{"formula": "BaLaAlO4(001) slab", "sg": "P212121", "case": "La termination above O, from the bulk band edges", "xc": "r²SCAN", "VBM depth below vacuum [eV]": 4.47}
{"formula": "Ca2SiSe4", "sg": "Pnma", "case": "(110) surface, ending in Se over Se, from the bulk band edges", "xc": "r2SCAN+rVV10", "VBM depth below vacuum [eV]": 6.53}
{"formula": "Ba4WN4Cl2(001) slab", "sg": "P21/m", "case": "Ba termination above Cl, from the bulk band edges", "xc": "r2SCAN+rVV10", "VBM depth below vacuum [eV]": 2.99}
{"formula": "Rb2PtAs2", "sg": "Cmcm", "case": "(010) surface, ending in Rb over 2 As, from the bulk band edges", "xc": "HSE06", "remark": "The ionisation energy lies outside the usual range, so it may be wrong", "VBM depth below vacuum [eV]": 1.84}
{"formula": "Ba6Fe8S15(100) slab", "sg": "I4/m", "case": "a half-occupied layer of Ba termination above 2 S, from the bulk band edges", "xc": "HSE06", "VBM depth below vacuum [eV]": 4.64}
{"formula": "Ca6HfO8(100) slab", "sg": "Fm-3m", "case": "O termination above Ca4O2, from the bulk band edges", "xc": "r²SCAN", "VBM depth below vacuum [eV]": 4.79}
{"formula": "BaCa2Ge3O9(010) slab", "sg": "P-1", "case": "O termination above O, Ba, Ge and O, from the bulk band edges", "xc": "r²SCAN", "VBM depth below vacuum [eV]": 6.77}
{"formula": "BaMg2Si2O7(11-2) slab", "sg": "C2/c", "case": "Ba (out of BaO) termination above Ba, O (out of BaO) and 4 O, from the bulk band edges", "xc": "r²SCAN", "VBM depth below vacuum [eV]": 5.88}
{"formula": "C22H34Co2N2O20(10-1) slab", "sg": "P-1", "case": "CoO2 termination above H, from the bulk band edges", "xc": "r2SCAN+rVV10", "VBM depth below vacuum [eV]": 5.24}
{"formula": "KNiPO4·H2O", "sg": "Pmn21", "case": "(010) surface, ending in K over O, from the bulk band edges", "xc": "HSE06", "VBM depth below vacuum [eV]": 5.48}
{"formula": "Cs3AlP2(001) slab", "sg": "P21/c", "case": "Cs termination above Cs, P, Cs, P, Cs, Cs and Al, from the bulk band edges", "xc": "HSE06", "VBM depth below vacuum [eV]": 2.21}
{"formula": "neodymium oxyhydride(111) slab", "sg": "P4/nmm", "case": "Nd termination above Nd2H4O4, from the bulk band edges", "xc": "r²SCAN", "remark": "4f levels left out", "VBM depth below vacuum [eV]": 4.08}
{"formula": "scheelite SrWO4", "sg": "I41/a", "case": "(112) surface, ending in O over O, from the bulk band edges", "xc": "r²SCAN", "VBM depth below vacuum [eV]": 7.69}
{"formula": "tetragonal magnesium cobalt hydride(101) slab", "case": "Mg2H3 termination above 2 H, from the bulk band edges", "xc": "r²SCAN", "VBM depth below vacuum [eV]": 3.11}
{"formula": "AgCuIn2S4(102) slab", "sg": "I-4", "case": "S termination above AgCuIn2S3, from the bulk band edges", "xc": "r²SCAN", "VBM depth below vacuum [eV]": 5.43}
{"formula": "TiP2S6(100) slab", "sg": "Fdd2", "case": "a half-occupied layer of S termination above S, P, 2 S, Ti, a half-occupied layer of S and S, from the bulk band edges", "xc": "r²SCAN", "VBM depth below vacuum [eV]": 6.76}
{"formula": "YBO3", "sg": "Cmcm", "case": "(100) surface, ending in YBO3 over O, from the bulk band edges", "xc": "r²SCAN", "VBM depth below vacuum [eV]": 6.47}
{"formula": "NiMoO4", "sg": "Cmcm", "case": "(110) surface, ending in O over Mo and 3 O, from the bulk band edges", "xc": "r2SCAN+U", "VBM depth below vacuum [eV]": 9.73}
{"formula": "In2AlP3(100) slab", "sg": "I-4m2", "case": "In2AlP3 termination above In2AlP3, from the bulk band edges", "xc": "HSE06", "VBM depth below vacuum [eV]": 5.73}
{"formula": "epsilon-bismuth(III) oxide(010) slab", "sg": "Pccn", "case": "O termination above Bi, from the bulk band edges", "xc": "r²SCAN", "VBM depth below vacuum [eV]": 6.72}
{"formula": "Sr3Ga2P4(001) slab", "sg": "C2/c", "case": "a half-occupied layer of Sr termination above GaP, from the bulk band edges", "xc": "HSE06", "VBM depth below vacuum [eV]": 3.74}
{"formula": "galena (lead(II) sulfide)", "sg": "Fm-3m", "case": "(210) slab, PbS termination above PbS, from the bulk band edges", "lab value": "PbS (Fm-3m): ionisation energy 5 eV (photoemission threshold)", "xc": "r2SCAN+rVV10", "VBM depth below vacuum [eV]": 4.38}
{"formula": "In2ZrF6", "sg": "C2/m", "case": "(001) surface, ending in In over 2 F, from the bulk band edges", "xc": "r2SCAN+rVV10", "VBM depth below vacuum [eV]": 5.37}
{"formula": "potassium oxopentachlororhenate(V)", "sg": "Pnma", "case": "(100) slab, a half-occupied layer of Cl termination above Cl, from the bulk band edges", "xc": "HSE06", "VBM depth below vacuum [eV]": 6.38}